First-principles data

- γ′-Ni3Al: MACE-MPA-0 (machine-learned potential) volume 11.3 Å³ per atom
- V2Pt3Zn (P4/mmm), (110) surface, 7.7 Å film: r2SCAN density of states within about 0.2 eV of the Fermi level 0.900 states/eV per atom
- BaAu2GaAl (I-4m2), (1 0 0)-oriented surface, 4.5 Å slab: r²SCAN+D3(BJ)-ATM+SOC density of states within about 0.2 eV of the Fermi level 0.824 states/eV per atom
- In (P4_132), (0 0 1)-oriented surface, 8.1 Å slab: HSE06 (remark: doubtful: it includes the strain energy of another functional's geometry) surface energy 0.33 J/m² [observed: In (I4/mmm): mean surface energy 0.63 J/m² (generally measured just below melting point)]
- ScCuSnS3 (P21/m), neutral He interstitial, 36-atom cell: PBEsol (remark: doubtful: the cells may differ in a second way, such as a distortion that only some of them made, so their differences needn't come from the stated change) theoretical widest gap near the Fermi level 0.891 eV, theoretical gap between filled and empty levels 0.891 eV
- Ca2SnSe4 (Pbam): PBEsol bulk modulus 50 GPa
- Ag2Co6CuIrAl6 (I4mm): r2SCAN density 7.714 g/cm³, mean distance to the nearest neighbour 2.517 Å, lattice constant a 4.317 Å, lattice constant c 22.80 Å, mean distance from Cu to its 10 nearest neighbours 2.556 Å, mean distance from Ir to its 10 nearest neighbours 2.561 Å
- K2HOBr (P21/m), (100) surface, 6.3 Å film: PBEsol electron affinity 1.14 eV
- Ti5MoCo4 (P4/mmm), Zr substituting for Ti (site 2 of 3), 1 in 20: PBEsol substitution energy 0.40 eV
- NbPtS2Se2 (Pm), two-dimensional crystal, thickness of 3 layers: rVV10 density of states within about 0.2 eV of the Fermi level 0.570 states/eV per atom
- TaReSi (P-62m), (10-10) surface, 5.9 Å film: r²SCAN+SOC surface energy 2.79 J/m²
- Pd4Cu5 (Immm), neutral Pd vacancy (VPd), 27-atom simulation cell: r2SCAN density of states within about 0.4 eV of the Fermi level 0.519 states/eV per atom
- Ti2RuNiSb2 (I-42d), (1 1 0)-oriented surface, 8.5 Å slab: HSE06 electron affinity 3.82 eV
- BaAu2InSn (P4/nmm), (1 1 0)-oriented surface, 7.3 Å slab: r²SCAN+SOC theoretical band gap 0.00 eV
- InTe (Fm-3m), Te-site I (ITe), 1-in-16 replacement: HSE06 (remark: doubtful: it includes the strain energy of another functional's geometry) substitution energy 0.28 eV
- TlPbBr3 (Cmcm): LDA hole mass (harmonic mean over directions) 0.760 m_e
- rock-salt NaH: r²SCAN+D3(BJ) (remark: doubtful: it includes the strain energy of another functional's geometry) energy of formation -0.32 eV per atom [observed: formation enthalpy -13.6 kcal/mol, or -0.295 eV/atom (298 K)]
- YAuAgAl (F-43m): PET-OMAD-S (machine-learned potential) lowest optical phonon at the zone centre (negative if imaginary) 75.81 cm⁻¹
- rock-salt SnSe (Fm-3m), Cr substituting for Sn, 1 in 16: r2SCAN net spin moment of the cell 4 μB, largest spin moment on one atom 3.989 μB
- CaZn3Ga (Fmm2): PBEsol theoretical band gap 0.00 eV
- CaZr4Zn5 (P4/mmm): GAM (remark: doubtful: it includes the strain energy of another functional's geometry) energy of formation -0.14 eV per atom
- Y2Au2In (P4/mbm), neutral Au vacancy (VAu), 30-atom supercell, referenced to the pure elements: HSE06 (remark: doubtful: it includes the strain energy of another functional's geometry) defect formation energy 1.75 eV
- C11b Ti2Pd, Pd-site W (WPd), 1-in-9 replacement: r2SCAN lattice constant a 3.106 Å, lattice constant c 9.904 Å, mean distance from the doped site to its 8 nearest neighbours 2.706 Å, change in volume per atom -0.044 %
- CsSnFBr2 (P2_1/m): r²SCAN+D3(BJ)+SOC theoretical band gap 3.10 eV
- ZrSn4S10, two-dimensional crystal: r2SCAN ionization potential 6.98 eV
- CaTiF6 (R-3), Ti-site In (InTi), 1-in-4 replacement: PBEsol largest spin moment on one atom 0.112 μB
- Ta2Fe3Ga (P6_3/mmc), (10-10)-oriented surface, 12.5 Å slab: r2SCAN mean distance to the nearest neighbour 2.508 Å, distance between the film's outermost nuclei 11.45 Å, shortest distance between two atoms 2.233 Å
- CsAgCl2 (P4/nmm), (0 0 1)-oriented surface, 9.7 Å slab: HSEsol ionization potential 6.05 eV
- NbW2S3Te3 (Cm), S-site Se (SeS) (site 2 of 3), 1-in-9 replacement: r²SCAN+rVV10+SOC density of states within about 0.4 eV of the Fermi level 0.322 states/eV per atom
- CdHgTe2 (P2_1/c), two-dimensional crystal, thickness of 2 layers: LDA electron affinity 4.29 eV
- HgTl4S2 (P-1): PET-MAD-S 1.6+D3(BJ) (machine-learned potential) lowest optical phonon at the zone centre (negative if imaginary) 22.15 cm⁻¹
- Ba2HgSb2 (Cmc2_1): PBEsol lowest optical phonon at the zone centre (negative if imaginary) 35.03 cm⁻¹